Calculated properties

| Formula | Symmetry | Case | Method | Strain energy [meV/atom] | Mean in-plane stress σ∥ (positive = tensile) [GPa] |
|---|---|---|---|---|---|
| ZnSe | P4/nmm, tetragonal | +3% (001) biaxial strain, out-of-plane dimension fixed | revPBE+D3(BJ) | 12.51 | 3.058 |